Computed values

Crystal; Case; Method; Remark; Result
Mo(110)-(2×1)-O (θ = 1/2, 3-fold hollow sites); "Al atom (in CH3AlCl; bonded to C and Cl, and to 2 O of the surface) of reacted AlMe2Cl (split into CH3AlCl (on Mo and O) and CH3 (on Mo)), coverage 0.89 per nm²"; r2SCAN ΔSCF on r2SCAN+rVV10 geometries; "not checked against measurements; other products may be lower"; "shift in Al 2p3/2 binding energy from that of Al bonded to 2 C and Cl in gas-phase dimethylaluminum chloride (DMAC), after adding the surface's pre-adsorption work function -1.06 eV; initial-state part of the Al 2p3/2 shift (relative to Al bonded to 2 C and Cl in gaseous AlMe2Cl, after adding the adsorbate-free surface's work function) 1.10 eV; final-state (screening) part of the Al 2p3/2 shift (relative to Al bonded to 2 C and Cl in gaseous AlMe2Cl, after adding the adsorbate-free surface's work function) -2.16 eV"
amorphous Al2O3 with 7.2 F atoms/nm²; "surface Al atom (bonded to F and 3 O, and to 2 F of the adsorbate; 3.4 Å below the adsorbate-free surface's top heavy atom) beside intact adsorbed SiF4, coverage 0.90 per nm²"; HSE06 ΔSCF on r2SCAN+rVV10 geometries; "its lab check passed, but had no case like this; one small patch, and a learned potential made the glass; the surface is metastable, as it has a lower form; at best metastable, as a reacted form is lower; a bond of the surface opens"; ΔBE(Al 2p3/2) vs. the substrate peak 0.62 eV